DFT results

* monoclinic ZrO2 (P21/c), Te on O's site, charge -1, spin 1/2, on the O site with 3 Zr at a mean 2.09 Å, about C1 symmetry, nucleus: Zr with 7 O at 2.04 to 2.39 Å and 1 Te at 3.41 Å, 4.12 Å from the atom with the most spin: r²SCAN on HSE06 geometries (remark: hardly checked against measurements for such a metal; the orbital term is left out, and may be large; the isotropic part lacks core polarization; in a test radical the isotropic part was over 25% off the all-electron value) b(⁹¹Zr) (axial hf coupling, A∥ = a + 2b) 0.95 MHz